Computed values

a-Al2O3 slab with 7.2 surface OH per nm², reaction O-H* + Ru(tmm)(CO)3 → O-Ru(CO)3(tmm·H)* (Ru(tmm)(CO)3 = tricarbonyl(trimethylenemethane)ruthenium) at a full inhibitor layer of aniline (bound by aniline + OH* → C6H6N* + H2O; 4.5 per nm²), 1.11 nm² cell
functional: optB88-vdW//r2SCAN+rVV10
remark: not checked against measurements; from a constrained structure, not a true saddle; one patch of a glass that a learned potential made; the slab has a lower form
transition-state energy (relative to the separated reactants): 8.07 eV
activation barrier (from the adsorbed state): 8.68 eV
shift of the transition-state energy by the inhibitor (inhibited less uninhibited surface, each at its best site): 7.68 eV

cubic scandium oxide, vacancy–F defect pair (V_O–F_O), in its lowest form at each charge
functional: HSE06 hybrid DFT
remark: not checked against measurements
relaxation volume (charge 0): 2.7 Å³